At the r2SCAN level, HfCuGa2 (space group Cmcm) (at 8 GPa) shows a longest distance from Ga to its first shell of neighbours of 3.180 Å and a change in volume of -5.339 %.